Calculated properties

At the scalar-relativistic r2SCAN level, the isolated neutral Sc–Tc diatomic system (pair energy minus the sum of the isolated-atom energies, lowest state found) (remark: not checked against measurements; r2SCAN's free Tc atom has a configuration that isn't the lowest in CCSD(T)) shows an interaction energy (0.9 Å apart) of 174.3 eV, an interaction energy (1 Å apart) of 103.1 eV, an interaction energy (1.1 Å apart) of 61.18 eV, an interaction energy (1.2 Å apart) of 35.55 eV, an interaction energy (1.3 Å apart) of 19.54 eV and an interaction energy (1.4 Å apart) of 9.624 eV.